[transition-state theory on r2SCAN+rVV10 (no better than guessing on published processes)] clean W(110) surface versus an a-SiO₂ surface with 4.1 OH groups per nm², initial uptake of tricarbonyl(trimethylenemethane)ruthenium after the inhibitor 3-hexyne (100 Pa; a full layer wherever it stays), precursor at 10 Pa (remark: this method missed its lab check on sticking probabilities; first steps on ideal surfaces, not a film's selectivity; one patch of a glass that a learned potential made; the reference surface relaxed to a lower form; the slab has a lower form; this approach missed its lab check on selectivity; uptake on W(110) is rough): log10 of the uptake rate on W(110) over that on SiO2 (150 °C) = -25.8